Formula	Space group	System	Method	Volume [Å^3/atom]
Cu3MoO6	P-1	-	DFT (r2SCAN)	12
Sm2ScCoNiSi3	Cmc21	-	DFT (r2SCAN)	18
Cr2Si	Cmcm	-	DFT (r2SCAN)	13
MnPdZn	Pnma	-	DFT (r2SCAN)	14
Sr3NiO5	P4/mmm	-	DFT (r2SCAN)	14
CaSiAs2S6	P21/c	-	DFT (r2SCAN)	26
GaAlTiO5	P2/c	no spin	r2SCAN+U	11
WNi3Cu2	C2/m	-	DFT (r2SCAN)	12
V3Ni2Ge	Fd-3m	-	DFT (r2SCAN)	13
BaWSe4	Pnma	-	r2SCAN+rVV10	31
ScRu3Au	Pbcm	-	DFT (r2SCAN)	16
Cu2HgSn2O4	Pmn21	-	r2SCAN+rVV10	13